Simulation summary

Q: What does G0W0@ωB97X-D3(BJ)//ωB97X-D3(BJ) give for gaseous Rh(iPr-amd)(CO) (name: carbonyl(N,N'-diisopropylacetamidinato)rhodium) (remark: not checked against measurements)?
A: The binding energy of occupied level 13 counted down from the HOMO, degenerate levels counted once is 13.7 eV, the binding energy of occupied level 14 counted down from the HOMO, degenerate levels counted once is 14.3 eV, the binding energy of occupied level 15 counted down from the HOMO, degenerate levels counted once is 14.7 eV, the binding energy of occupied level 16 counted down from the HOMO, degenerate levels counted once is 15.0 eV, the binding energy of occupied level 17 counted down from the HOMO, degenerate levels counted once is 15.0 eV and the binding energy of occupied level 18 counted down from the HOMO, degenerate levels counted once is 15.2 eV.

Q: What does G0W0@ωB97X-D3(BJ)//ωB97X-D3(BJ) give for gaseous VCl3(NHMe) (name: trichloro(methylamido)vanadium) (remark: not checked against measurements)?
A: The binding energy of occupied level 13 counted down from the HOMO, degenerate levels counted once is 13.5 eV, the binding energy of occupied level 14 counted down from the HOMO, degenerate levels counted once is 15.6 eV, the binding energy of occupied level 15 counted down from the HOMO, degenerate levels counted once is 15.9 eV, the binding energy of occupied level 16 counted down from the HOMO, degenerate levels counted once is 17.4 eV, the binding energy of occupied level 17 counted down from the HOMO, degenerate levels counted once is 22.6 eV and the binding energy of occupied level 18 counted down from the HOMO, degenerate levels counted once is 24.6 eV.

Q: What does G0W0@ωB97X-D3(BJ)//ωB97X-D3(BJ) give for gaseous WOBr2 (name: dibromooxotungsten) (remark: not checked against measurements; a ground state's spin is unsure)?
A: The binding energy of occupied level 13 counted down from the HOMO, degenerate levels counted once is 24.2 eV and the binding energy of occupied level 14 counted down from the HOMO, degenerate levels counted once is 29.0 eV.

Task: estimate the G0W0@ωB97X-D3(BJ)//ωB97X-D3(BJ) result for gaseous W(iPr)Cl5 (name: pentachloro(isopropyl)tungsten) (remark: not checked against measurements).
Answer: binding energy of occupied level 13 counted down from the HOMO, degenerate levels counted once 15.9 eV, binding energy of occupied level 14 counted down from the HOMO, degenerate levels counted once 16.4 eV, binding energy of occupied level 15 counted down from the HOMO, degenerate levels counted once 19.7 eV, binding energy of occupied level 16 counted down from the HOMO, degenerate levels counted once 22.9 eV, binding energy of occupied level 17 counted down from the HOMO, degenerate levels counted once 24.3 eV and binding energy of occupied level 18 counted down from the HOMO, degenerate levels counted once 24.9 eV

Task: estimate the G0W0@ωB97X-D3(BJ)//ωB97X-D3(BJ) result for gaseous BCl2(dmp) (name: dichloro(3-dimethylaminopropyl)borane).
Answer: binding energy of occupied level 13 counted down from the HOMO, degenerate levels counted once 15.4 eV, binding energy of occupied level 14 counted down from the HOMO, degenerate levels counted once 16.1 eV, binding energy of occupied level 15 counted down from the HOMO, degenerate levels counted once 16.8 eV, binding energy of occupied level 16 counted down from the HOMO, degenerate levels counted once 17.4 eV, binding energy of occupied level 17 counted down from the HOMO, degenerate levels counted once 18.2 eV and binding energy of occupied level 18 counted down from the HOMO, degenerate levels counted once 19.6 eV

Q: What does G0W0@ωB97X-D3(BJ)//ωB97X-D3(BJ) give for gaseous SiF3(NHtBu) (name: (tert-butylamino)trifluorosilane)?
A: The binding energy of occupied level 13 counted down from the HOMO, degenerate levels counted once is 16.3 eV, the binding energy of occupied level 14 counted down from the HOMO, degenerate levels counted once is 16.4 eV, the binding energy of occupied level 15 counted down from the HOMO, degenerate levels counted once is 16.7 eV, the binding energy of occupied level 16 counted down from the HOMO, degenerate levels counted once is 17.8 eV, the binding energy of occupied level 17 counted down from the HOMO, degenerate levels counted once is 17.9 eV and the binding energy of occupied level 18 counted down from the HOMO, degenerate levels counted once is 19.3 eV.

Q: What does G0W0@ωB97X-D3(BJ)//ωB97X-D3(BJ) give for gaseous InEt(hmds) (name: (bis(trimethylsilyl)amido)(ethyl)indium) (remark: not checked against measurements)?
A: The binding energy of occupied level 13 counted down from the HOMO, degenerate levels counted once is 13.3 eV, the binding energy of occupied level 14 counted down from the HOMO, degenerate levels counted once is 13.6 eV, the binding energy of occupied level 15 counted down from the HOMO, degenerate levels counted once is 14.0 eV, the binding energy of occupied level 16 counted down from the HOMO, degenerate levels counted once is 14.3 eV, the binding energy of occupied level 17 counted down from the HOMO, degenerate levels counted once is 14.5 eV and the binding energy of occupied level 18 counted down from the HOMO, degenerate levels counted once is 15.1 eV.

Q: What does G0W0@ωB97X-D3(BJ)//ωB97X-D3(BJ) give for gaseous IrOBr4 (name: tetrabromooxoiridium) (remark: not checked against measurements)?
A: The binding energy of occupied level 13 counted down from the HOMO, degenerate levels counted once is 14.2 eV, the binding energy of occupied level 14 counted down from the HOMO, degenerate levels counted once is 14.4 eV, the binding energy of occupied level 15 counted down from the HOMO, degenerate levels counted once is 15.0 eV, the binding energy of occupied level 16 counted down from the HOMO, degenerate levels counted once is 15.2 eV, the binding energy of occupied level 17 counted down from the HOMO, degenerate levels counted once is 16.1 eV and the binding energy of occupied level 18 counted down from the HOMO, degenerate levels counted once is 16.3 eV.

Task: estimate the G0W0@ωB97X-D3(BJ)//ωB97X-D3(BJ) result for gaseous MoCp(OMe)2 (name: (cyclopentadienyl)dimethoxomolybdenum) (remark: not checked against measurements).
Answer: binding energy of occupied level 13 counted down from the HOMO, degenerate levels counted once 14.1 eV, binding energy of occupied level 14 counted down from the HOMO, degenerate levels counted once 14.2 eV, binding energy of occupied level 15 counted down from the HOMO, degenerate levels counted once 14.9 eV, binding energy of occupied level 16 counted down from the HOMO, degenerate levels counted once 15.1 eV, binding energy of occupied level 17 counted down from the HOMO, degenerate levels counted once 15.3 eV and binding energy of occupied level 18 counted down from the HOMO, degenerate levels counted once 17.8 eV

Q: What does G0W0@ωB97X-D3(BJ)//ωB97X-D3(BJ) give for gaseous Ni(C2H4)(CO) (name: carbonyl(ethylene)nickel) (remark: not checked against measurements)?
A: The binding energy of occupied level 13 counted down from the HOMO, degenerate levels counted once is 24.5 eV and the binding energy of occupied level 14 counted down from the HOMO, degenerate levels counted once is 34.5 eV.

Q: What does G0W0@ωB97X-D3(BJ)//ωB97X-D3(BJ) give for gaseous GeCl2(NEt2) (name: dichloro(diethylamido)germanium) (remark: not checked against measurements)?
A: The binding energy of occupied level 13 counted down from the HOMO, degenerate levels counted once is 13.6 eV, the binding energy of occupied level 14 counted down from the HOMO, degenerate levels counted once is 13.8 eV, the binding energy of occupied level 15 counted down from the HOMO, degenerate levels counted once is 14.6 eV, the binding energy of occupied level 16 counted down from the HOMO, degenerate levels counted once is 14.6 eV, the binding energy of occupied level 17 counted down from the HOMO, degenerate levels counted once is 15.2 eV and the binding energy of occupied level 18 counted down from the HOMO, degenerate levels counted once is 16.1 eV.

Task: estimate the G0W0@ωB97X-D3(BJ)//ωB97X-D3(BJ) result for gaseous TiCpMe2 (name: (cyclopentadienyl)dimethyltitanium) (remark: not checked against measurements).
Answer: binding energy of occupied level 13 counted down from the HOMO, degenerate levels counted once 22.7 eV and binding energy of occupied level 14 counted down from the HOMO, degenerate levels counted once 27.2 eV

Task: estimate the G0W0@ωB97X-D3(BJ)//ωB97X-D3(BJ) result for gaseous SiCl3(OMe) (name: trichloro(methoxy)silane) (remark: not checked against measurements).
Answer: binding energy of occupied level 13 counted down from the HOMO, degenerate levels counted once 23.4 eV, binding energy of occupied level 14 counted down from the HOMO, degenerate levels counted once 25.6 eV, binding energy of occupied level 15 counted down from the HOMO, degenerate levels counted once 26.5 eV and binding energy of occupied level 16 counted down from the HOMO, degenerate levels counted once 32.2 eV

Task: estimate the G0W0@ωB97X-D3(BJ)//ωB97X-D3(BJ) result for gaseous Ru(C4H6) (name: (butadiene)ruthenium) (remark: not checked against measurements).
Answer: binding energy of occupied level 13 counted down from the HOMO, degenerate levels counted once 22.4 eV and binding energy of occupied level 14 counted down from the HOMO, degenerate levels counted once 25.0 eV

Q: What does G0W0@ωB97X-D3(BJ)//ωB97X-D3(BJ) give for gaseous RuCpCl(CO) (name: carbonylchloro(cyclopentadienyl)ruthenium) (remark: not checked against measurements)?
A: The binding energy of occupied level 13 counted down from the HOMO, degenerate levels counted once is 15.7 eV, the binding energy of occupied level 14 counted down from the HOMO, degenerate levels counted once is 18.6 eV, the binding energy of occupied level 15 counted down from the HOMO, degenerate levels counted once is 18.8 eV, the binding energy of occupied level 16 counted down from the HOMO, degenerate levels counted once is 19.1 eV, the binding energy of occupied level 17 counted down from the HOMO, degenerate levels counted once is 23.0 eV and the binding energy of occupied level 18 counted down from the HOMO, degenerate levels counted once is 23.7 eV.

Q: What does G0W0@ωB97X-D3(BJ)//ωB97X-D3(BJ) give for gaseous MoCl3Br (name: bromotrichloromolybdenum) (remark: not checked against measurements)?
A: The binding energy of occupied level 13 counted down from the HOMO, degenerate levels counted once is 25.2 eV.

Q: What does G0W0@ωB97X-D3(BJ)//ωB97X-D3(BJ) give for gaseous Zr(MeCp) (name: (methylcyclopentadienyl)zirconium) (remark: not checked against measurements; a ground state's spin is unsure)?
A: The binding energy of occupied level 13 counted down from the HOMO, degenerate levels counted once is 16.6 eV, the binding energy of occupied level 14 counted down from the HOMO, degenerate levels counted once is 17.5 eV, the binding energy of occupied level 15 counted down from the HOMO, degenerate levels counted once is 17.9 eV, the binding energy of occupied level 16 counted down from the HOMO, degenerate levels counted once is 21.2 eV, the binding energy of occupied level 17 counted down from the HOMO, degenerate levels counted once is 22.2 eV and the binding energy of occupied level 18 counted down from the HOMO, degenerate levels counted once is 23.7 eV.

Task: estimate the G0W0@ωB97X-D3(BJ)//ωB97X-D3(BJ) result for gaseous GeMe3(NEt2) (name: (diethylamino)trimethylgermane).
Answer: binding energy of occupied level 13 counted down from the HOMO, degenerate levels counted once 16.8 eV and binding energy of occupied level 14 counted down from the HOMO, degenerate levels counted once 18.9 eV

Q: What does G0W0@ωB97X-D3(BJ)//ωB97X-D3(BJ) give for gaseous MoCl2(OMe) (name: dichloro(methoxo)molybdenum) (remark: not checked against measurements)?
A: The binding energy of occupied level 13 counted down from the HOMO, degenerate levels counted once is 13.2 eV, the binding energy of occupied level 14 counted down from the HOMO, degenerate levels counted once is 13.4 eV, the binding energy of occupied level 15 counted down from the HOMO, degenerate levels counted once is 13.5 eV, the binding energy of occupied level 16 counted down from the HOMO, degenerate levels counted once is 16.1 eV, the binding energy of occupied level 17 counted down from the HOMO, degenerate levels counted once is 16.4 eV and the binding energy of occupied level 18 counted down from the HOMO, degenerate levels counted once is 16.7 eV.

Q: What does G0W0@ωB97X-D3(BJ)//ωB97X-D3(BJ) give for gaseous LaCl2(NHtBu) (name: (tert-butylamido)dichlorolanthanum) (remark: not checked against measurements)?
A: The binding energy of occupied level 13 counted down from the HOMO, degenerate levels counted once is 16.2 eV, the binding energy of occupied level 14 counted down from the HOMO, degenerate levels counted once is 18.5 eV, the binding energy of occupied level 15 counted down from the HOMO, degenerate levels counted once is 22.7 eV, the binding energy of occupied level 16 counted down from the HOMO, degenerate levels counted once is 22.7 eV, the binding energy of occupied level 17 counted down from the HOMO, degenerate levels counted once is 23.3 eV and the binding energy of occupied level 18 counted down from the HOMO, degenerate levels counted once is 23.4 eV.

Q: What does G0W0@ωB97X-D3(BJ)//ωB97X-D3(BJ) give for gaseous AuCl(PMe3) (name: chloro(trimethylphosphine)gold) (remark: not checked against measurements)?
A: The binding energy of occupied level 13 counted down from the HOMO, degenerate levels counted once is 22.7 eV, the binding energy of occupied level 14 counted down from the HOMO, degenerate levels counted once is 23.5 eV and the binding energy of occupied level 15 counted down from the HOMO, degenerate levels counted once is 25.5 eV.

Task: estimate the G0W0@ωB97X-D3(BJ)//ωB97X-D3(BJ) result for gaseous OMCTS (name: octamethylcyclotetrasiloxane).
Answer: binding energy of occupied level 13 counted down from the HOMO, degenerate levels counted once 14.5 eV, binding energy of occupied level 14 counted down from the HOMO, degenerate levels counted once 14.9 eV, binding energy of occupied level 15 counted down from the HOMO, degenerate levels counted once 14.9 eV, binding energy of occupied level 16 counted down from the HOMO, degenerate levels counted once 16.1 eV, binding energy of occupied level 17 counted down from the HOMO, degenerate levels counted once 17.6 eV and binding energy of occupied level 18 counted down from the HOMO, degenerate levels counted once 18.5 eV

Task: estimate the G0W0@ωB97X-D3(BJ)//ωB97X-D3(BJ) result for gaseous SeI3 (name: selenium triiodide) (remark: not checked against measurements).
Answer: binding energy of occupied level 13 counted down from the HOMO, degenerate levels counted once 19.5 eV, binding energy of occupied level 14 counted down from the HOMO, degenerate levels counted once 19.9 eV, binding energy of occupied level 15 counted down from the HOMO, degenerate levels counted once 21.2 eV, binding energy of occupied level 16 counted down from the HOMO, degenerate levels counted once 21.5 eV and binding energy of occupied level 17 counted down from the HOMO, degenerate levels counted once 24.3 eV

Task: estimate the G0W0@ωB97X-D3(BJ)//ωB97X-D3(BJ) result for gaseous SnMe2(OH) (name: hydroxodimethyltin) (remark: not checked against measurements).
Answer: binding energy of occupied level 13 counted down from the HOMO, degenerate levels counted once 16.5 eV, binding energy of occupied level 14 counted down from the HOMO, degenerate levels counted once 22.2 eV, binding energy of occupied level 15 counted down from the HOMO, degenerate levels counted once 22.5 eV and binding energy of occupied level 16 counted down from the HOMO, degenerate levels counted once 29.5 eV

Q: What does G0W0@ωB97X-D3(BJ)//ωB97X-D3(BJ) give for gaseous Ir(CO)4 (name: tetracarbonyliridium) (remark: not checked against measurements)?
A: The binding energy of occupied level 13 counted down from the HOMO, degenerate levels counted once is 19.5 eV, the binding energy of occupied level 14 counted down from the HOMO, degenerate levels counted once is 20.2 eV and the binding energy of occupied level 15 counted down from the HOMO, degenerate levels counted once is 35.1 eV.

Task: estimate the G0W0@ωB97X-D3(BJ)//ωB97X-D3(BJ) result for gaseous Ru(CO)3(OH2) (name: aquatricarbonylruthenium) (remark: not checked against measurements).
Answer: binding energy of occupied level 13 counted down from the HOMO, degenerate levels counted once 34.1 eV

Task: estimate the G0W0@ωB97X-D3(BJ)//ωB97X-D3(BJ) result for gaseous Al(nPr)Cl (name: chloro(propyl)aluminium) (remark: not checked against measurements).
Answer: binding energy of occupied level 13 counted down from the HOMO, degenerate levels counted once 19.6 eV, binding energy of occupied level 14 counted down from the HOMO, degenerate levels counted once 22.2 eV, binding energy of occupied level 15 counted down from the HOMO, degenerate levels counted once 24.7 eV and binding energy of occupied level 16 counted down from the HOMO, degenerate levels counted once 24.8 eV

Task: estimate the G0W0@ωB97X-D3(BJ)//ωB97X-D3(BJ) result for gaseous Cr(acac)3 (name: tris(acetylacetonato)chromium) (remark: not checked against measurements).
Answer: binding energy of occupied level 13 counted down from the HOMO, degenerate levels counted once 12.4 eV, binding energy of occupied level 14 counted down from the HOMO, degenerate levels counted once 12.7 eV, binding energy of occupied level 15 counted down from the HOMO, degenerate levels counted once 12.8 eV, binding energy of occupied level 16 counted down from the HOMO, degenerate levels counted once 12.8 eV, binding energy of occupied level 17 counted down from the HOMO, degenerate levels counted once 13.4 eV and binding energy of occupied level 18 counted down from the HOMO, degenerate levels counted once 13.6 eV

Task: estimate the G0W0@ωB97X-D3(BJ)//ωB97X-D3(BJ) result for gaseous Ru(acac)2(CO) (name: bis(acetylacetonato)(carbonyl)ruthenium) (remark: not checked against measurements).
Answer: binding energy of occupied level 13 counted down from the HOMO, degenerate levels counted once 13.7 eV, binding energy of occupied level 14 counted down from the HOMO, degenerate levels counted once 14.1 eV, binding energy of occupied level 15 counted down from the HOMO, degenerate levels counted once 14.2 eV, binding energy of occupied level 16 counted down from the HOMO, degenerate levels counted once 14.3 eV, binding energy of occupied level 17 counted down from the HOMO, degenerate levels counted once 14.3 eV and binding energy of occupied level 18 counted down from the HOMO, degenerate levels counted once 14.6 eV

Task: estimate the G0W0@ωB97X-D3(BJ)//ωB97X-D3(BJ) result for gaseous ZrF2(NMe2)2 (name: bis(dimethylamido)difluorozirconium) (remark: not checked against measurements).
Answer: binding energy of occupied level 13 counted down from the HOMO, degenerate levels counted once 15.8 eV, binding energy of occupied level 14 counted down from the HOMO, degenerate levels counted once 16.1 eV, binding energy of occupied level 15 counted down from the HOMO, degenerate levels counted once 20.1 eV, binding energy of occupied level 16 counted down from the HOMO, degenerate levels counted once 23.2 eV, binding energy of occupied level 17 counted down from the HOMO, degenerate levels counted once 27.4 eV and binding energy of occupied level 18 counted down from the HOMO, degenerate levels counted once 33.8 eV

Q: What does G0W0@ωB97X-D3(BJ)//ωB97X-D3(BJ) give for gaseous VPhCl3 (name: trichloro(phenyl)vanadium) (remark: not checked against measurements)?
A: The binding energy of occupied level 13 counted down from the HOMO, degenerate levels counted once is 13.5 eV, the binding energy of occupied level 14 counted down from the HOMO, degenerate levels counted once is 13.5 eV, the binding energy of occupied level 15 counted down from the HOMO, degenerate levels counted once is 14.1 eV, the binding energy of occupied level 16 counted down from the HOMO, degenerate levels counted once is 15.0 eV, the binding energy of occupied level 17 counted down from the HOMO, degenerate levels counted once is 15.6 eV and the binding energy of occupied level 18 counted down from the HOMO, degenerate levels counted once is 15.8 eV.